Calculated properties

When the aqueous cleavage of the Si-O bond of Si(CH3)(OH)2-OSi(OH)3 (a cluster model of a low-k organosilicate) by H3PO4 (3 further explicit waters, etchant at 1 mol/L, associative path) is calculated with B3LYP-D4/C-PCM (remark: this method missed its lab check), the Gibbs energy rise at 25 °C (between the two points that set ωB97M-V's barrier) is 85.7 kJ/mol.
We ran HSE06 on r2SCAN geometries on a Zn atom (with a share of the trapped electrons; neighbours O at 1.95, 2.00 and 2.09 Å; nearest metal Zn at 2.50 Å; 1.59 Å from the defect) at an O vacancy (charge 0; the missing O was bonded to 1 In, 1 Ga and 2 Zn; nearest metals Zn at 1.6 Å, Ga at 1.8 Å, Zn at 1.8 Å, In at 2.9 Å and Zn at 3.4 Å) in amorphous InGaZnO_x (In/Ga/Zn molar ratio 2/1/2) (remark: such values missed their lab check; a learned potential made the glass) and found that its quadrupole coupling C_Q of ⁶⁷Zn is 15.2 MHz and its field-gradient asymmetry η is 0.51.
When gaseous CH3N(CH3)CCH (N2 bath gas at 100 Pa, reactant at 10 Pa) is calculated with unimolecular rate theory on r2SCAN-D4//PBE0-D3(BJ) (remark: the same calculation in ωB97M-V missed its lab check on main-group rates; faster routes may be missing), the log10 of an upper bound on the total one-step unimolecular decomposition rate in s⁻¹ (100 °C) is -13.4, the log10 of an upper bound on the total one-step unimolecular decomposition rate in s⁻¹ (200 °C) is -6.7, the log10 of an upper bound on the total one-step unimolecular decomposition rate in s⁻¹ (300 °C) is -2.6, the log10 of an upper bound on the total one-step unimolecular decomposition rate in s⁻¹ (400 °C) is 0.0 and the temperature at which an upper bound on the total one-step unimolecular decomposition rate reaches 0.01 s⁻¹ is 320 °C.
We ran DFT-r2SCAN on Ca and Si co-doped wurtzite AlN (16.7% and 16.7% of cation sites, respectively) ((0001) thin film under +3% biaxial strain, one quasirandom Al32Ca8Si8N48 supercell, monodomain state) (remark: not checked against measurements) and found that its piezoelectric constant e33 is 1.61 C/m², its piezoelectric constant e31 is -0.30 C/m², its piezoelectric constant e15 is -0.09 C/m² and its piezoelectric constant e31,f of a clamped film is -0.91 C/m².
We ran rev-vdW-DF2//r2SCAN+rVV10 on the reaction O-H* + HfCl4 → O-HfCl3* + HCl at a full inhibitor layer of acetic acid (bound by AcOH + OH* → C2H3O2* + H2O; 4.1 per nm²), less one molecule per cell, on amorphous MoO3 surface bearing 4.1 OH groups per square nanometer, a model of the native oxide on Mo metal (surface cell area 1.46 nm²) (remark: not checked against measurements; a structure isn't fully relaxed; from a constrained structure, not a true saddle; one patch of a glass that a learned potential made; the reference layer relaxed to a lower form; the true top may be higher) and found that its transition-state energy (relative to the separated reactants) is -0.55 eV, its activation barrier (from the adsorbed state) is 0.30 eV and its shift of the transition-state energy by the inhibitor (inhibited less uninhibited surface, each at its best site) is -0.06 eV.
When the gas-phase dissociation CH3Br⁺ → CH2Br⁺ + H is calculated with ωB97M-V//ωB97X-D3(BJ) (remark: not checked against measurements), the dissociation energy at 0 K is 2.53 eV.
When a Ga atom (neighbours O at 1.85, 1.88 and 1.88 Å; H at 1.55 Å; nearest metal Zn at 3.09 Å; 1.55 Å from the defect) at an O vacancy holding one H (charge -1; as H on metal; the missing O was bonded to 1 Ga and 2 Zn; nearest metals Ga at 1.6 Å, Zn at 2.4 Å, Zn at 2.8 Å, Zn at 3.3 Å and Ga at 3.3 Å) in low-density a-InGaZnO4 (ρ = 5.53 g/cm³) is calculated with DFT-r2SCAN (remark: such values missed their lab check; a learned potential made the glass; metals trap two of the electrons, and in HSE06 such forms are almost never as stable as charge +1), the quadrupole coupling C_Q of ⁷¹Ga is -25.1 MHz and the field-gradient asymmetry η is 0.04.
When a Cl atom (bonded to Hf, and to Hf of the surface) of intact adsorbed HfCl4 on fluorinated (-111) facet of m-HfO2 (θ_F = 18.3 nm⁻²) (at a coverage of 0.76/nm²) is calculated with PBEsol ΔSCF on r2SCAN+rVV10 geometries (remark: not checked against measurements; the surface is metastable, as it has a lower form; partly dissociated, with a bond stretched by over 18%; a bond of the surface opens), the core-level Cl 2p3/2 binding-energy shift (relative to Cl bonded to Hf in gaseous HfCl4) is -0.76 eV.